{"formula": "Nb4GaC2P", "sg": "P-6m2", "case": "(11-20) surface plane, 4.8 Å thick", "xc": "r2SCAN meta-GGA", "vacuum work function [eV]": 3.82}
{"formula": "Mg3Ga2Al", "case": "thin (010)-oriented layer, approximately 7 Å in thickness, {001}-oriented in the parent tetragonal frame, indium in place of the outermost magnesium", "xc": "r2SCAN meta-GGA", "vacuum work function [eV]": 4.23}